Within r2SCAN meta-GGA, Y247 (Cu7Y2Ba4O15) is found to have a volume of 13.3 Å³ per atom.
C8H10CuN4O6 (P-1) was studied in r2SCAN+rVV10, where its volume equals 9.1 Å³ per atom.
Within r2SCAN+rVV10, C2H8I6N4S2 (C2/c) is found to have a volume of 19.6 Å³ per atom.
Within r2SCAN meta-GGA, AlZn15Ag4 (P4/mmm) is found to have a volume of 14.8 Å³ per atom.
Within r2SCAN+rVV10, C12H12N2 (P-1) is found to have a volume of 9.0 Å³ per atom.
Within r2SCAN meta-GGA, HfUPbO6 (P-31c) is found to have a volume of 15.8 Å³ per atom.
Within r2SCAN meta-GGA, Cs6BaF8 (Fm-3m) is found to have a volume of 28.9 Å³ per atom.
Within r2SCAN meta-GGA, AlHfIr2 (P4/mmm) is found to have a volume of 15.6 Å³ per atom.
TiAg3CsSe4 (P-43m) was studied in r2SCAN+rVV10, where its volume equals 30.7 Å³ per atom.
Within r2SCAN meta-GGA, Ru2NbSc (Pmma) is found to have a volume of 16.1 Å³ per atom.
Pt5ScSb (P4/mmm) was studied in r2SCAN meta-GGA, where its volume equals 17.3 Å³ per atom.
VTlRb2Cl6 (P21/m) was studied in r2SCAN+U+rVV10, where its volume equals 29.5 Å³ per atom.
Nb2EuBa3O9 (P-3m1) was studied in r2SCAN meta-GGA, where its volume equals 15.3 Å³ per atom.
Within r2SCAN meta-GGA, CuTmPr2S5 (Cmc21) is found to have a volume of 21.4 Å³ per atom.
LuFr3F6 (I4/m) was studied in r2SCAN meta-GGA, where its volume equals 24.4 Å³ per atom.
Within r2SCAN meta-GGA, Rh2Bi2O7 pyrochlore is found to have a volume of 12.3 Å³ per atom.